* Ca₃Au₄Zn₄ (Immm): r2SCAN meta-GGA incompressibility 74 GPa
* K₃Nd(C₂O₄)₃·3H₂O (P1̄): r2SCAN+rVV10 shifted to the HSE06 gap RI at 589 nm (36° from the c axis) 1.53, refractive index at 589 nm in a direction 42° from the a axis 1.58, refractive index at 589 nm for light polarized at 32° to b 1.67
* NpCl₃ (Cmcm): r2SCAN+rVV10 hole mass parallel to the c-axis 16 m0, hole effective mass along the a axis 35 m0
* KScSn2Br8 (P2/m): r2SCAN+rVV10 electron effective mass me* at 5° to [101] 0.61 m0, electron effective mass me* at 2° to [101̄] 1.0 m0, me*[010] 3.0 m0
* Zr3RhCu2 (Cmmm): r2SCAN meta-GGA small-sphere absorption in water over the 400–700 nm range 22 μm²/μm³, small-sphere absorption in water over the 700–1350 nm range 4.4 μm²/μm³
* Mn₂PtCu (I4̄m2): r2SCAN meta-GGA absolute value of the spin moment μS at the Mn site (SOC included) 3.87 μ_B
* Ti₁₀C₉ (C2/c): r2SCAN meta-GGA cell volume per atom 10.7 Å³ per atom
* Ca5MnBr12 (C2/m): HSE06 hybrid DFT calculated E_gap 5.12 eV
* Sr2CuAu6Si (R-3m): r2SCAN meta-GGA Sr-4d N(EF) per eV per Sr atom 0.42, Cu-3d N(EF) per eV per Cu atom 0.11, Au-5d N(EF) per eV per Au atom 0.071, Si-3p N(EF) per eV per Si atom 0.40
* LiMgHf₂Rh₄ (R3̄m): r2SCAN meta-GGA reflectance at 450 nm 45 %, reflectance at 550 nm 33 %, reflectance at 633 nm 59 %, reflectance at 650 nm 62 %
* Y2AuAl6Si4 (R-3m): r2SCAN meta-GGA interband part of Im ε(ω) at a photon energy of 0.5 eV 16, interband part of Im ε(ω) at a photon energy of 0.75 eV 20, interband part of Im ε(ω) at a photon energy of 1 eV 16, interband part of Im ε(ω) at a photon energy of 1.25 eV 13, interband part of Im ε(ω) at a photon energy of 1.5 eV 17, interband part of Im ε(ω) at a photon energy of 2 eV 20
* SrZn2GaSi (I4mm): r2SCAN meta-GGA principal component of the electric field gradient at the silicon site 0.87 ×10²¹ V/m², EFG asymmetry parameter η at the Si site 0.00
* LaRu₂Ga₃ (Cmcm): r2SCAN meta-GGA average Bader volume of La 22.7 Å³, average Bader volume of Ru 19.7 Å³, average Bader volume of Ga 15.9 Å³
* C7H8BiBr3Te (P21/c): r2SCAN+rVV10 shifted to the HSE06 gap threshold energy for direct absorption of 1 per micrometer 3.40 eV, calculated absorption edge offset above Eg 0.17 eV, threshold energy for direct absorption of 10 per micrometer 3.50 eV, optical absorption coefficient for vertical transitions at a wavelength of 589 nm 0.00 per μm, theoretical maximum power conversion efficiency of a 0.5 μm thick solar cell from direct absorption 1.8 %
* SrMoF₆ (P312): r2SCAN+U molybdenum site moment 1.13 μ_B
* CaPd₉Sb₂ (P4/mmm): r2SCAN meta-GGA average Bader charge of Ca 1.33 e, average Bader charge of Pd -0.30 e, average Bader charge of Sb 0.68 e
* K₂Ru(OH)₆ (P1̄): HSE06 hybrid DFT calculated lowest direct bandgap 2.49 eV
* CaPd₂Ga₅ (Immm): r2SCAN meta-GGA interband part of Im ε(ω) at a photon energy of 3 eV 9.7, interband part of Im ε(ω) at a photon energy of 5 eV 6.1
* NiPdPtIn (F-43m): r2SCAN meta-GGA absolute value of the spin moment μS at the Ni site (SOC included) 0.68 μ_B
* Sc₄CoPd (C2/c): r2SCAN meta-GGA net spin moment 0.00 μ_B/atom
* K₂ScCrSe₄ (P2/m): r2SCAN+rVV10 shifted to the HSE06 gap refractive index at 589 nm nearly normal to the ab plane 2.63, refractive index along the b axis at 589 nm 3.17, refractive index at 589 nm in a direction 3° from the a axis 3.20
* LaNiNb2N4 (Cmcm): r2SCAN meta-GGA small-sphere absorption in water over the 400–700 nm range 13 μm²/μm³, small-sphere absorption in water over the 700–1350 nm range 3.4 μm²/μm³
* Fr2AgInCl6 (Fm-3m): r2SCAN+rVV10 highest-frequency Cl NQR line 14.2 MHz
* Ca2AgAu4Sn3 (P-4m2): r2SCAN meta-GGA Ca-3d N(EF) per eV per Ca atom 0.34, Ag-4d N(EF) per eV per Ag atom 0.059, Au-5d N(EF) per eV per Au atom 0.10, Sn-5s N(EF) per eV per Sn atom 0.049, Sn-5p N(EF) per eV per Sn atom 0.58
* Ni2Co3O8 (P-1): r2SCAN+U incompressibility 169 GPa
* Ba₄TiSn₃Si₁₂O₃₆ (P312): r2SCAN + SOC valence-band spin splitting Δv 5 meV, conduction-band spin splitting 0.00 meV
* Ir₄ZnAl₃ (Pmmm): r2SCAN meta-GGA Ir 5d orbital occupancy per atom 8.3, DOS-weighted average of E − EF over occupied Ir 5d states -3.36 eV, Zn 3d orbital occupancy per atom 10, DOS-weighted average of E − EF over occupied Zn 3d states -7.30 eV, Al 3p orbital occupancy per atom 2.2, DOS-weighted average of E − EF over occupied Al 3p states -5.07 eV
* Ca₃Pd₂Zn₄ (C2/m): r2SCAN meta-GGA interband part of Im ε(ω) at a photon energy of 3 eV 5.7, interband part of Im ε(ω) at a photon energy of 5 eV 3.6
* WPd₃Pt₁₂ (P4/mmm): r2SCAN meta-GGA DOS at the Fermi level 1.27 per eV per atom
* C7H20ClO2PSi2 (P-1): r2SCAN+rVV10 E_hull 116 meV atom⁻¹, cohesive energy 4.10 eV per atom, ρ_calc 1.34 g cm⁻³
* TiNi15Sn4 (P4/mmm): r2SCAN meta-GGA small-sphere absorption in water over the 400–700 nm range 17 μm²/μm³, small-sphere absorption in water over the 700–1350 nm range 2.8 μm²/μm³
* CaCrRuP2 (I-4m2): r2SCAN meta-GGA interband part of Im ε(ω) at a photon energy of 0.5 eV 14, interband part of Im ε(ω) at a photon energy of 0.75 eV 25, interband part of Im ε(ω) at a photon energy of 1 eV 19, interband part of Im ε(ω) at a photon energy of 1.25 eV 13, interband part of Im ε(ω) at a photon energy of 1.5 eV 17, interband part of Im ε(ω) at a photon energy of 2 eV 16